DFT results

vdW-DF-cx predicts that Ge2Sb2Te5 (010) (space group Cm) (9.0 Å thick) (remark: doubtful: it includes the strain energy of another functional's geometry) has a surface energy per unit area of 0.42 J m⁻². PET-OMat-S (machine-learned potential) gives SnSi2CGe2 (space group Imm2) an incompressibility of 84 GPa.